Simulation summary

Q: What does rev-vdW-DF2 give for the reaction NiCl2* → NiCl* + Cl* on Ni/Si-terminated NiSi(010) (axes b < a < c) (remark: the saddle has no imaginary mode on a rigid slab; it probably has a faster way to split)?
A: The Ni-Cl separation at the saddle point for the dissociating bond is 2.88 Å, the Q_ads^TS (Bader, net) is -1.29 e and the E_ZPE(TS) − E_ZPE(IS) is 0.00 eV.

Q: What does PBEsol ΔSCF on HSE06 geometries give for an N atom (bonded to 3 Si at 1.71 to 1.76 Å; 3.9 Å from the defect's centre; 4.3 Å into the amorphous Si3N4 from the interface) at an N vacancy (charge +1; 3.6 Å into the amorphous Si3N4 from the interface) in a stack of Si3N4/Si(111) (remark: atoms' shifts narrowly missed their lab check; one small model of the interface; atoms move off their sites)?
A: The N 1s core-electron binding energy shift (ΔCEBE), zeroed at the interior average of the amorphous Si3N4 film without the defect is 0.73 eV, the N 1s ΔBE (initial-state part, ref. mean BE inside a-Si3N4 without the defect) is 0.80 eV and the core-hole screening part of the nitrogen 1s XPS peak shift from the mean position inside the defect-free amorphous Si3N4 layer is -0.07 eV.

Task: estimate the PBE0-D3(BJ)//ωB97X-D3(BJ) result for the gas-phase protolysis WOCl2I2 + HI → WOClI3 + HCl (remark: the same calculation in ωB97M-V missed its lab check on transition metals' reaction enthalpies).
Answer: ΔH_r(T = 298 K) 5.2 kJ/mol

Task: estimate the LDA result for polar orthorhombic (Pca21) ZrO2 with N on 3.12% of the anion sites and compensating vacancies on 1.56% of the O sites ((001) film at 0% biaxial strain, Zr32O61N2 cell, uniform polarization reversal with the polar and spacer layers swapping roles) (remark: the same calculation in r2SCAN+rVV10 missed its lab check; real films switch at far lower fields).
Answer: intrinsic switching field from the maximum slope of the energy path, forward 8.6 MV/cm and intrinsic coercive field from the maximum slope of the switching path, backward 5.0 MV/cm

Task: estimate the HSE06 result for h-BN (monolayer, free-standing), defect: Ru_B (remark: the conduction band edge is a weakly bound state; such values missed their lab check).
Answer: charge-state transition level (0/+) under the CBM 5.20 eV and charge-state transition level (−/0) under the CBM 1.68 eV

Q: What does rev-vdW-DF2 give for the reaction Zr(CH3O)(MeCp)2(CH3)* + H* → Zr(MeCp)2(CH3)* + CH3OH* on Si-terminated ZrSi2(021) (axes c < a < b) (remark: this method puts whole depositions too far uphill)?
A: The energy change of the surface reaction, each species adsorbed on its own is 0.90 eV.

Q: What does r²SCAN+rVV10//rev-vdW-DF2 give for the reaction SiHI3* → SiI3* + H* on Si-terminated C49-TiSi2(021) (axes a < c < b) (remark: not checked against measurements; the surface itself rearranges; an adsorbate has partly split)?
A: The energy change of the surface reaction, each species adsorbed on its own is -1.40 eV.

Q: What does r²SCAN on r²SCAN+rVV10 geometries give for an N atom (bonded to N and O) of intact adsorbed N2O on bare GaN(10-10) (coverage 1.01 per nm²)?
A: The ground-state Bader charge of N is 0.17 e.

Q: What does r²SCAN+rVV10 give for the band of the bend of CH bonded to two C and N (the higher in wavenumber of 2 such; 2 modes per cell) at the reacting site after the step SiH3(NiPr2) → SiH3* + NiPr2* on bare Ru(0001) (1.0 nm² cell) (remark: not checked against measurements; the product may have lower forms)?
A: The infrared band strength per cell for out-of-plane polarisation is 13 km/mol.

Q: What does r2SCAN give for an O atom (bonded to 1 In and 3 Zn; 2.99 Å from the defect) at an O vacancy (charge +2; the missing O was bonded to 2 In and 1 Zn; nearest metals In at 2.4 Å, In at 2.4 Å, Zn at 2.7 Å, Zn at 3.0 Å and Zn at 3.4 Å) in non-crystalline In-Zn oxide of metal composition In:Zn = 1:3 (remark: not checked against measurements; a learned potential made the glass; without the cell's charged background, about 0.2 eV higher per unit of positive charge; with the core hole its sign may differ)?
A: The initial-state oxygen 1s core-electron binding energy minus its mean value in the film without defects is -0.14 eV and the change in the atom's initial-state O 1s binding energy on introducing the defect is -0.25 eV.

Task: estimate the r²SCAN ΔSCF on r²SCAN+rVV10 geometries result for a surface Ge atom (bonded to 3 Ge, and to N of the adsorbate; 0.5 Å below the adsorbate-free surface's top heavy atom; one of 2 alike) beside the adsorbed product of the step Zr(NMe2)4 → Zr(NMe2)3* + NMe2* on p(2×2) asymmetric-dimer reconstruction of clean Ge(100) (surface concentration Γ = 0.78 nm⁻²) (remark: its lab check passed, but had no case like this; a 3p hole stands in for the 3d one; the product may have lower forms).
Answer: Ge 3d5/2 core ionization energy (relative to the vacuum level of the surface with no adsorbate, calibrated using one experimental peak) 33.93 eV, Ge 3d5/2 chemical shift referenced to the substrate's own Ge 3d5/2 line 0.13 eV, initial-state component of the Ge 3d5/2 binding energy shift with respect to the substrate line -0.07 eV and screening component of the substrate-referenced germanium 3d5/2 binding-energy shift 0.20 eV

Task: estimate the r2SCAN result for a Zn atom (bonded to 4 O; 3.12 Å from the defect) at an O vacancy (charge 0; the missing O was bonded to 4 Zn; nearest metals Zn at 1.4 Å, Zn at 1.6 Å, Zn at 1.7 Å, Zn at 2.3 Å and Zn at 3.1 Å) in non-crystalline In-Zn oxide of metal composition In:Zn = 1:2 (remark: not checked against measurements; a learned potential made the glass; with the core hole its sign may differ).
Answer: initial-state zinc 1s core-electron binding energy minus its mean value in the film without defects 0.12 eV and change in the atom's initial-state Zn 1s binding energy on introducing the defect -0.04 eV

Task: estimate the r2SCAN result for an O vacancy near the interface of HfO2/SiO2 on Si(110) (0.3 Å into the amorphous SiO2 from interface 2, the first interface of SiO2 with HfO2, at a site bonded to 1 Hf + 1 Si, Fermi level at the VBM of Si, against O2 molecules) (remark: one site in one model; includes a wider rearrangement of the stack; not converged with the cell's size; not checked against measurements).
Answer: formation energy of the +2 charge state 3.79 eV

Task: estimate the ωB97X-D3(BJ) result for the gas-phase ligand exchange Ti(CH3CH(CH3)O)4 + Si2H6 → TiH(CH3CH(CH3)O)3 + CH3CH(CH3)OSiH2SiH3.
Answer: first reactant's reacting Ti–O bond length 1.80 Å, first-reactant Mayer bond order for the Ti–O bond that undergoes reaction 0.97, Hirshfeld charge of Ti in the first reactant 0.60 e, d(Si–H) of the reacting bond in the second reactant 1.49 Å, Mayer bond order of the reacting Si-H bond in the second reactant 0.95 and partial atomic charge (Hirshfeld) on the reacting silicon of the second reactant 0.2 e

Task: estimate the r²SCAN+rVV10 result for an O dangling bond (backed by one Al) with added H near the interface of amorphous Al2O3 on monolayer MoS2 (a-Al2O3 side of interface 2, d = 0.3 Å) (remark: one site in one model; a nearby site is lower; a lower state of another sort isn't counted; includes a wider rearrangement of the stack; a lower structure may be missing; not checked against measurements).
Answer: atomic H binding energy (positive if bound), E_F at the CBM of single-layer MoS2 4.11 eV

Q: What does optB88-vdW//rev-vdW-DF2 give for the reaction SiH3CH3* → CH3* + SiH3* on Si-terminated tetragonal MoSi2(112) precovered with 3.6 (Cp) per nm² (supercell area of 1.65 nm²) (remark: the same calculation in rev-vdW-DF2 missed its lab check on clean surfaces' barriers; the barrier may be too high, as the path starts above the reactants' lowest state; the layer rearranges into a higher form than its reference, and a lower one may exist; the search may have missed a lower arrangement of the layer; the clean surface was searched harder than the layer; the clean surface's cell may differ in width; it binds differently on the clean surface)?
A: The coverage-induced shift of the transition-state energy from its clean-surface value, both relative to the gas phase is 1.32 eV.

Task: estimate the PW6B95-D3(BJ)//ωB97X-D3(BJ) result for gaseous Rh(CH3O)F5 (remark: spin-contaminated; a ground state's spin is unsure).
Answer: energy of the quartet relative to the doublet -3.1 kJ/mol

Task: estimate the harmonic transition-state theory on rev-vdW-DF2 result for the reaction AlCl* → Al* + Cl* on Rh(100) (remark: this method missed its lab check on barriers).
Answer: 200 °C forward rate constant, log10(k/s⁻¹) 4.7, 300 °C forward rate constant, log10(k/s⁻¹) 6.0, 400 °C forward rate constant, log10(k/s⁻¹) 6.9, log10 of the reverse rate constant in s⁻¹ at 300 °C, per site at unit coverages 7.3 and log10 of the reactive sticking probability at 300 °C 0.0

Q: What does r²SCAN on r²SCAN+rVV10 geometries give for an N atom (in C2H6N; bonded to H and 2 C, and to Al of the surface) of reacted Sn(NMe2)4 (split into C4H12N2Sn (on Al and N), C2H6N (on Al and N) and C2H6N (on Al)) on clean AlN(10-10) (surface concentration Γ = 0.59 nm⁻²) (remark: other products may be lower)?
A: The ground-state Bader charge of N is -1.29 e, the final-state partial charge on N from Bader analysis, including the charge of the core hole is -1.26 e and the screening electrons gained by the adsorbate with the core hole (Bader count, which overstates charge transfer) is 0.28.

Task: estimate the rev-vdW-DF2 with HSE06 band edges result for S on As's site in luzonite Ga3AlAs4 [P-43m] (an ordered alloy, with the pure elements as reservoirs) (remark: not checked against measurements).
Answer: defect formation energy at mid-gap -0.34 eV and preferred defect charge q with the electron chemical potential at mid-gap 1 e

Task: estimate the r2SCAN result for interstitial Rh in amorphous CaMgSi2O6 (q = 0, average of the lowest-energy sites of the cells) (remark: not checked against measurements; a learned potential made the glass).
Answer: E_sol vs. bulk Rh 2.92 eV and incorporation energy relative to an isolated Rh atom -2.49 eV

Task: estimate the r²SCAN ΔSCF on r²SCAN+rVV10 geometries result for a C atom (in C13H17HfO; bonded to 3 H and C; 4.8 Å above the adsorbate-free surface's top heavy atom) of reacted Hf(MeCp)2Me(OMe) (split into C13H17HfO (on Mo and O) and CH3 (on Mo)) on Mo(110) with one threefold-site O atom per two top-layer Mo atoms (2×1 periodicity) (surface concentration Γ = 0.55 nm⁻²) (remark: not checked against measurements; other products may be lower).
Answer: initial-state part of the C 1s shift (relative to C bonded to 3 H and C in gaseous Hf(MeCp)2Me(OMe), after adding the adsorbate-free surface's work function) 1.69 eV

Q: What does DD-RSH-CAM give for K replacing Zn in Zn7MgSe8 [F-43m, no. 216] (ordered alloy, Wyckoff position 4b, coordinated by 4 Se at an average distance of 2.47 Å) (remark: a lower state may be missing; this method missed its lab check on levels)?
A: The zero-phonon line for electron capture in charge state 0 is 2.36 eV, the relaxation energy E_rel (electron capture, initial charge 0) is 0.26 eV, the average vibrational quantum for electron capture by a centre of charge 0 is 19 meV, the lower bound on the HR factor for electron capture at charge 0 is 13.2, the classical energy barrier to non-radiative electron capture by the defect in charge state 0 is 4.30 eV and the emission maximum assuming radiative electron capture by a center of charge 0 is 2.10 eV.

Q: What does ωB97X-D3(BJ) give for the precursor complex in the gas-phase ligand metathesis of NbI5 with Al(CH3)2Cl giving NbClI4 and Al(CH3)2I (in the singlet electronic state)?
A: The Al-I internuclear distance for the bond formed in going from reactants to products is 2.81 Å and the Al-I Mayer bond order (bond formed by the reaction) is 0.40.